DFT results

Crystal	Space group	Functional	Result
MnAu6Zn12	R-3	r2SCAN meta-GGA	Au quadrupolar coupling magnitude 196 MHz; highest nuclear quadrupole resonance frequency of gold 103 MHz
tetragonal CuAg3Au4	I4/mmm	r2SCAN meta-GGA	Au quadrupolar coupling magnitude 80.9 MHz; highest nuclear quadrupole resonance frequency of gold 40.9 MHz
tetragonal Cs2HgCl2F2	I4/mmm	r2SCAN+rVV10	Hg quadrupolar coupling magnitude 210 MHz; highest nuclear quadrupole resonance frequency of mercury 105 MHz
MgIrF6	P312	r2SCAN meta-GGA	Ir quadrupolar coupling magnitude 909 MHz; highest nuclear quadrupole resonance frequency of iridium 455 MHz
monoclinic NiIrTe4	P2/m	r2SCAN+rVV10	Ir quadrupolar coupling magnitude 179 MHz; highest nuclear quadrupole resonance frequency of iridium 94.9 MHz
BaAuZn	Immm	r2SCAN meta-GGA	Au quadrupolar coupling magnitude 343 MHz; highest nuclear quadrupole resonance frequency of gold 175 MHz
LuOsH5	Cmcm	r2SCAN meta-GGA	Os quadrupolar coupling magnitude 745 MHz; highest nuclear quadrupole resonance frequency of osmium 373 MHz
tetragonal Ba2Ag3AuZn4	P-4m2	r2SCAN meta-GGA	Au quadrupolar coupling magnitude 324 MHz; highest nuclear quadrupole resonance frequency of gold 162 MHz